Calculated properties

Pd₄Fe (110) (I4/m, #87), 8.6 Å thick film / optPBE-vdW / work function: 4.92 eV